Computed values

| Crystal | System | Functional | Remark | Result |
|---|---|---|---|---|
| free-standing (100) slab of polar orthorhombic (Pca21) ZrO2 with 12 cation layers | polar axis c, bare | PBEsol on r2SCAN+rVV10 geometries | not checked against measurements | surface energy (mean of both faces) 1.46 J/m2; energy relative to the bulk monoclinic (P21/c) phase 248.0 meV per cation; energy of the crystal that it was cut from relative to the bulk monoclinic (P21/c) phase 52.3 meV per cation; magnitude of the difference between its faces' vacuum levels 0.00 eV |
| perovskite SrTiO3 with 2 Nd for Sr and 1 Sr vacancy in 4 formula units | lowest arrangement found, stress-free, space group Cm, pseudocubic axes a ≤ b ≤ c | r2SCAN+rVV10 | this method missed its lab check; the cell is polar, so this may be a frozen ferroelectric's response; omits the quantum motion that keeps real SrTiO3 non-polar | soft-mode frequency along a 55 cm-1; soft-mode frequency along b 138 cm-1; soft-mode frequency along c 71 cm-1; soft-mode share of the ionic permittivity along a 0.63; soft-mode share of the ionic permittivity along b 0.24; soft-mode share of the ionic permittivity along c 0.27 |